| Crystal | Symmetry | observed | Theory | Result |
|---|---|---|---|---|
| K3La2DyTe6 | C2/m | - | r2SCAN+rVV10 shifted to the HSE06 gap | refractive index at 589 nm normal to the ab plane 2.56; refractive index for 589 nm light polarised parallel to the b-axis 2.83; refractive index n along [100] at λ = 589 nm 2.84 |
| Na3LaAc2Te6 | C2/m | - | r2SCAN+rVV10 shifted to the HSE06 gap | refractive index (589 nm, 36° from c) 2.69; refractive index for 589 nm light polarised parallel to the b-axis 2.85; refractive index at 589 nm in a direction 47° from the a axis 2.85 |
| Rb3La2BiSe6 | C2/m | - | r2SCAN shifted to the HSE06 gap + spin-orbit coupling | refractive index at 589 nm normal to the ab plane 2.55; refractive index for 589 nm light polarised parallel to the b-axis 2.84; refractive index n along [100] at λ = 589 nm 2.84 |
| C8H6O6Pb | P-1 | - | r2SCAN+rVV10 shifted to the HSE06 gap | refractive index at 589 nm in a direction 7° from the a axis 1.68; refractive index (589 nm, 38° from c) 2.07; n(589 nm) at 46° from the b axis 2.09 |
| Sr2TiMoO6 | C2/m | - | r2SCAN+U shifted to the HSE06 gap | refractive index at 589 nm in a direction 8° from the a axis 2.62; refractive index for 589 nm light polarised parallel to the b-axis 2.66; n(589 nm) nearly ⊥ ab 2.86 |
| C4H4Ag2O4S | P21/c | - | r2SCAN+rVV10 shifted to the HSE06 gap | n(589 nm) nearly ⊥ ab 1.82; refractive index at 589 nm in a direction 8° from the a axis 1.97; refractive index for 589 nm light polarised parallel to the b-axis 1.98 |
| C9H27Si3Sn | R32 | - | r2SCAN+rVV10 shifted to the HSE06 gap | index of refraction at 589 nm for light polarized perpendicular to the c-axis 1.69; nc(589 nm) 1.72 |
| PbTiO3 | C2/c | PbTiO3 (tetragonal, P4mm): refractive index 2.5715 (in the basal plane, 293 K) | r2SCAN shifted to the HSE06 gap | refractive index for 589 nm light polarised parallel to the b-axis 2.23; refractive index (589 nm, 27° from c) 2.27; refractive index at 589 nm in a direction 25° from the a axis 2.37 |
| NaNb2PS10 | C2/c | - | r2SCAN+rVV10 shifted to the HSE06 gap | refractive index n along [100] at λ = 589 nm 2.49; refractive index for 589 nm light polarised parallel to the b-axis 2.62; nc(589 nm) 2.89 |
| CdBeTe2 | P-4m2 | - | r2SCAN+rVV10 shifted to the HSE06 gap | index of refraction at 589 nm for light polarized perpendicular to the c-axis 2.89; nc(589 nm) 2.96 |
| Y4GeO8 | Pnma | Y4GeO8 (phase not stated): refractive index 1.887 | r2SCAN shifted to the HSE06 gap | refractive index n along [100] at λ = 589 nm 1.91; refractive index for 589 nm light polarised parallel to the b-axis 1.90; nc(589 nm) 1.95 |
| CaZnSnAs2 | Cmc21 | - | r2SCAN shifted to the HSE06 gap | refractive index n along [100] at λ = 589 nm 4.58; refractive index for 589 nm light polarised parallel to the b-axis 4.30; nc(589 nm) 5.12 |
| TlH2AsO4 | Fdd2 | - | r2SCAN shifted to the HSE06 gap | refractive index n along [100] at λ = 589 nm 1.79; refractive index for 589 nm light polarised parallel to the b-axis 1.83; nc(589 nm) 1.79 |
| CH3Cl | Cmc21 | - | r2SCAN+rVV10 shifted to the HSE06 gap | refractive index n along [100] at λ = 589 nm 1.55; refractive index for 589 nm light polarised parallel to the b-axis 1.63; nc(589 nm) 1.64 |
| CsBi(CO3)2 | C2/c | - | r2SCAN shifted to the HSE06 gap + spin-orbit coupling | refractive index (589 nm, 15° from c) 1.76; refractive index for 589 nm light polarised parallel to the b-axis 1.80; refractive index at 589 nm in a direction 37° from the a axis 1.86 |
| CaGeN2 | I-42d | - | r2SCAN shifted to the HSE06 gap | index of refraction at 589 nm for light polarized perpendicular to the c-axis 2.31; nc(589 nm) 2.23 |
| K3CeNb2O8 | P-3m1 | - | r2SCAN+U shifted to the HSE06 gap | index of refraction at 589 nm for light polarized perpendicular to the c-axis 1.75; nc(589 nm) 1.82 |
| Cu2CdGeSe2S2 | Fmm2 | - | r2SCAN shifted to the HSE06 gap | refractive index n along [100] at λ = 589 nm 3.11; refractive index for 589 nm light polarised parallel to the b-axis 3.21; nc(589 nm) 3.33 |
| Ba2HgTe2F2 | P-4m2 | - | r2SCAN+rVV10 shifted to the HSE06 gap | index of refraction at 589 nm for light polarized perpendicular to the c-axis 2.86; nc(589 nm) 2.64 |
| calcium peroxide | Cmcm | CaO2 (tetragonal, I4/mmm): refractive index 1.895 (at 589 nm) | r2SCAN shifted to the HSE06 gap | refractive index n along [100] at λ = 589 nm 1.78; refractive index for 589 nm light polarised parallel to the b-axis 1.62; nc(589 nm) 1.63 |
| C16H14N2O4Pb | C2/c | - | r2SCAN+rVV10 shifted to the HSE06 gap | refractive index at 589 nm in a direction 17° from the a axis 1.64; refractive index for 589 nm light polarised parallel to the b-axis 1.96; refractive index (589 nm, 33° from c) 2.07 |
| KMn(HSO4)(SO4)·2H2O | P1 | - | r2SCAN+U shifted to the HSE06 gap | refractive index (589 nm, 45° from c) 1.54; refractive index at 589 nm in a direction 41° from the a axis 1.56; n(589 nm) at 42° from the b axis 1.57 |
| AuV2S4 | Imm2 | - | r2SCAN shifted to the HSE06 gap | refractive index n along [100] at λ = 589 nm 3.01; refractive index for 589 nm light polarised parallel to the b-axis 3.35; nc(589 nm) 3.18 |
| C8H8CuN10O4 | P21/c | - | r2SCAN+rVV10 shifted to the HSE06 gap | refractive index at 589 nm in a direction 42° from the a axis 1.64; refractive index for 589 nm light polarised parallel to the b-axis 1.76; refractive index (589 nm, 33° from c) 1.95 |